{"formula": "monoclinic zirconium(IV) oxide", "sg": "No. 14", "case": "hydrogen-niobium pair (H_{i}–Nb_{Zr}), charge -1, spin 1/2, about C1 symmetry, nucleus: Zr with 7 O at 2.07 to 2.27 Å, 3.53 Å from the atom with the most spin", "xc": "DD-PBE0 on HSE06 geometries", "remark": "hardly checked against measurements for such a metal; the isotropic part lacks core polarization", "axial ⁹¹Zr hyperfine coupling b (A∥ = a + 2b) [MHz]": 0.23}